Computed values

| crystal | symmetry | case | functional | remark | result |
|---|---|---|---|---|---|
| YIrGe | Pnma | r2SCAN structure, axes b < a < c | HSE06 + Boltzmann transport with a constant mean free path | the same calculation in r2SCAN missed its lab check; the mean Hall coefficient's sign depends on the scattering that is assumed | ordinary weak-field Hall coefficient at 295 K (negative if electron-like) (field along a) 7.53 ×10⁻¹⁰ m³/C; ordinary weak-field Hall coefficient at 295 K (negative if electron-like) (field along b) 0.683 ×10⁻¹⁰ m³/C; ordinary weak-field Hall coefficient at 295 K (negative if electron-like) (field along c) -13.1 ×10⁻¹⁰ m³/C; ordinary weak-field Hall coefficient at 295 K (negative if electron-like) (averaged over directions) -1.63 ×10⁻¹⁰ m³/C |
| amorphous HfO2 with 6.7 OH per nm² | - | reaction O-[C5H13O2Si]* + Hf(NEtMe)4 → O-Hf(NEtMe)3* + [C5H13O2Si]NEtMe* (Hf(NEtMe)4 = tetrakis(ethylmethylamido)hafnium) at a full inhibitor layer of trimethoxy(propyl)silane (bound by Si(nPr)(OMe)3 + H* → SiC5H13O2* + CH4O; 2.5 per nm²), less one molecule per cell,, 1.19 nm² cell | rev-vdW-DF2//r2SCAN+rVV10 | not checked against measurements; one patch of a glass that a learned potential made; other bonds change too | reaction energy (from the separated reactants to the adsorbed products) 0.01 eV |
| ZrNi4Zn | F-43m | r2SCAN structure | PBEsol + Boltzmann transport with a constant mean free path | the same calculation in r2SCAN missed its lab check | apparent carrier density from the size of the mean Hall coefficient at 295 K 2.00 ×10²² cm⁻³; Hall mobility at 295 K per nm of mean free path 1.84 cm²/(V s) |
| the aqueous equilibrium [Ta(C3H2O4)(OH)3(H2O)] + C3H4O4 ⇌ [Ta(C3H2O4)(C3H3O4)(OH)2(H2O)] + H2O | - | ligand, in any protonation state: malonate | PBE0-D3(BJ)/SMD//B3LYP-D4 with no outer waters | not checked against measurements, and ωB97M-V/SMD's mean absolute error on binding constants is 8.1 log units | log10 of the equilibrium constant at 25 °C -3.1 |
| Mg-Si co-doped wurtzite Al0.67Sc0.33N with 4.17% Mg and 4.17% Si on the cation sites | - | stress-free, one quasi-random Al28Sc16Si2Mg2N48 cell | DFT (LDA) | - | static permittivity perpendicular to c (at fixed strain) 9.86; static permittivity along c (at fixed strain) 13.71 |
| Re on Zr's site in free-standing monolayer 1T-ZrSe2 | - | - | DFT-HSE06 | such sites, shapes and spins missed their lab check | net spin moment (charge -2) 1 μB; distance from the Re atom to its nearest neighbour, Se (charge -2) 2.54 Å; Bader charge of the Re atom (charge -2) 0.64 e |
| hydroxylated β-Ga2O3(010) (5.8 terminal and 5.8 bridging OH/nm²) after adsorption of 4.4 HF/nm² | - | removal of one surface atom as GaF3(g), 1.37 nm² cell | RPBE//r2SCAN+rVV10 | not checked against measurements; an upper bound | removal energy (at the easiest site found, with any ligands taken from the surface) 3.68 eV |
| an O vacancy in a stack of orthorhombic Hf0.5Zr0.5O2 between TiN(111) electrodes with 5.6 more O per nm² | - | 6.2 Å from the electrode's outer plane at interface 2, in the orthorhombic Hf0.5Zr0.5O2, at a site bonded to 2 Hf + 1 Zr, 6.3×10¹³ per cm² | DFT-r2SCAN | one site in one model; the oxide holds a little charge at the Fermi level | charge state at the electrode's Fermi level 0.00 e |